Simulation summary

Task: estimate the PBEsol result for a neutral copper vacancy in cubic Cu₄IBr₃ (P4̄3m, #215) (32-atom simulation cell, with respect to the elemental phases).
Answer: defect formation enthalpy ΔHf -0.74 eV

Task: estimate the r2SCAN result for a neutral aluminum vacancy (site 3 of 4) in monoclinic Al₄GaInN₆ (Cm, #8) (24-atom simulation cell, with respect to the elemental phases).
Answer: defect formation enthalpy ΔHf 9.23 eV